{"compound": "ordered Mo0.5W0.5Ni4", "space_group": "P2/m", "method": "DFT (r2SCAN)", "Mo–neighbour distance averaged over the 12 closest atoms [Å]": 2.614, "W–neighbour distance averaged over the 12 closest atoms [Å]": 2.611}